compound  system  method  remark  result
perovskite SrHfO3 with 1 La for Sr and 1 Na for Sr in 8 formula units  lowest arrangement found, stress-free, space group Pm, pseudocubic axes a ≤ b ≤ c  PBEsol on r²SCAN+rVV10 geometries  not checked against measurements  average BEC of Sr along a 2.48 e; average Z*_bb(Sr) 2.55 e; average c-axis Born charge of strontium 2.48 e; average BEC of La along a 3.94 e; average Z*_bb(La) 3.82 e; average c-axis Born charge of lanthanum 4.32 e
perovskite SrZrO3 with 1 N for O and 1 F for O in 8 formula units  lowest arrangement found, stress-free, space group P1, pseudocubic axes a ≤ b ≤ c  PBEsol on r²SCAN+rVV10 geometries  not checked against measurements  average BEC of Sr along a 2.44 e; average Z*_bb(Sr) 2.50 e; average c-axis Born charge of strontium 2.53 e; average BEC of Zr along a 5.83 e; average Z*_bb(Zr) 5.83 e; average c-axis Born charge of zirconium 5.70 e